Simulation summary

surface-fluorinated (-111)-oriented monoclinic HfO$_2$ (fluorine areal density 18.3 nm⁻²), intact adsorbed EtCOOH, coverage 0.76 per nm²; r2SCAN on r2SCAN+rVV10 geometries (remark: the surface is metastable, as it has a lower form; a bond of the surface opens); adsorption-induced vacuum level shift ΔE$_{vac}$ (relative to the surface without adsorbate): -0.79 eV